- Ir<sub>2</sub>La<sub>4</sub>Te [R-3m]: r2SCAN+rVV10 nearest neighbours (La–Ir) 2.84 Å, nearest neighbours (La–Te) 3.31 Å
- Mn<sub>2</sub>YSiN [Cmcm]: r²SCAN nearest neighbours (Mn–N) 1.88 Å, nearest neighbours (Mn–Si) 2.41 Å, nearest neighbours (Y–N) 2.53 Å
- V<sub>2</sub>NiO<sub>6</sub> [P-1]: r2SCAN+U nearest neighbours (V–O) 1.61 Å, nearest neighbours (Ni–O) 1.97 Å
- PbLiKO<sub>2</sub> [C2/m]: r2SCAN+rVV10 nearest neighbours (Li–O) 1.90 Å, nearest neighbours (Pb–O) 2.14 Å, nearest neighbours (K–O) 2.72 Å
- Al<sub>16</sub>Fe<sub>3</sub>Pu<sub>4</sub> [P4/mmm]: r²SCAN nearest neighbours (Fe–Al) 2.36 Å, nearest neighbours (Al–Al) 2.66 Å, nearest neighbours (Pu–Al) 3.01 Å
- Sr3CoIrO6 [C2/c]: r2SCAN+U nearest neighbours (Ir–O) 2.00 Å, nearest neighbours (Co–O) 2.07 Å, nearest neighbours (Sr–O) 2.46 Å
- 4Hb-TaSe<sub>2</sub>: r2SCAN+rVV10 nearest neighbours (Ta–Se) 2.59 Å
- tetragonal HfSrO<sub>3</sub>: r²SCAN nearest neighbours (Hf–O) 2.07 Å, nearest neighbours (Sr–O) 2.61 Å
- Cr<sub>2</sub>Sc<sub>2</sub>Ba<sub>3</sub>As<sub>2</sub>O<sub>5</sub> [I4/mmm]: r²SCAN nearest neighbours (Sc–O) 1.98 Å, nearest neighbours (Cr–As) 2.56 Å, nearest neighbours (Ba–O) 2.69 Å
- Hf<sub>7</sub>Ca<sub>2</sub>O<sub>16</sub> [R-3]: r²SCAN nearest neighbours (Hf–O) 2.02 Å, nearest neighbours (Ca–O) 2.45 Å
- WSF4 [Pca21]: r2SCAN+rVV10 nearest neighbours (W–F) 1.84 Å, nearest neighbours (W–S) 2.09 Å
- LaP<sub>5</sub>O<sub>14</sub> [P2<sub>1</sub>/c]: r²SCAN nearest neighbours (P–O) 1.46 Å, nearest neighbours (La–O) 2.46 Å